Calculated properties

Q: What does PET-MAD-S 1.6 (machine-learned potential) give for tungsten(VI) sulfide [Pm-3m, #221] (remark: doubtful: it includes the strain energy of another functional's geometry)?
A: The enthalpy of formation is -0.09 eV/atom.